Computed values

A-type cerous oxide / r2SCAN / energy of cohesion 6.93 eV atom⁻¹
Eu3 S9 Sb4 in Pnma / r2SCAN+rVV10 / energy of cohesion 4.03 eV atom⁻¹
hexagonal close-packed zinc metal / r2SCAN / energy of cohesion 1.46 eV atom⁻¹ [experiment: cohesive energy = 1.35 eV per atom (hcp)]
NaCl-type rubidium hydride, on the r2SCAN+rVV10 structure / AFQMC / energy of cohesion 1.85 eV atom⁻¹ [experiment: cohesive energy = 1.82 eV per atom]